Calculated properties

Formula  Symmetry  System  Functional  Remark  Result
In2Al4As5Sb  P3m1  -  PET-MAD-S 1.6 (machine-learned potential)  -  elastic constant C44 26.18 GPa; Poisson's ratio (Hill average) 0.279; Vickers hardness (empirical estimate) 4.756 GPa; longitudinal speed of sound in a polycrystal 4.795 km/s; transverse speed of sound in a polycrystal 2.653 km/s; elastic Debye temperature 297.9 K
Co4Pd3Ni3  P3m1  -2% uniaxial strain along [11-20]  BEEF-vdW  -  density of states within about 0.2 eV of the Fermi level 1.151 states/eV per atom; spin polarisation near the Fermi level -70.38 %; largest spin moment on one atom 1.843 μB
Co2CuAl  P4/mmm  -  PBEsol+DMFT  -  largest lasting moment of a d shell in the paramagnet 0.689 μB; largest instantaneous moment of a d shell 1.498 μB; mass enhancement of the quasiparticles 2.152
UPd2Si2  I4/mmm  +1.2% biaxial strain in the (001) plane  MACE-MPA-0 (machine-learned potential)  -  energy relative to the unstrained cell 2.075 meV/atom; mean in-plane stress, positive in tension 1.582 GPa
TiGe2  Pnma  -  r2SCAN meta-GGA  doubtful: the cells may differ in a second way, such as a distortion that only some of them made, so their differences needn't come from the stated change  reflectance at 589 nm 54.40 %; refractive index at 589 nm 4.074; extinction coefficient at 589 nm 3.161; refractive index at 193 nm 1.293; extinction coefficient at 193 nm 2.949
BaCa2GaO4F  I4/mcm  -  DFT (PBEsol)  -  theoretical band gap 4.20 eV
Sc4Rh3Cu  P4/mmm  -  DFT-LDA  -  formation energy -0.83 eV/atom
Ag2HfWO6  Fm-3m  -  DFT-LDA  doubtful: it includes the strain energy of another functional's geometry  formation energy -2.09 eV/atom